Computed values

GFN1-xTB (tight binding) predicts that W4S3Se5 (P3m1) (+2% biaxial strain in the (0001) plane, other dimensions held) has an electron effective mass of 0.54 electron masses.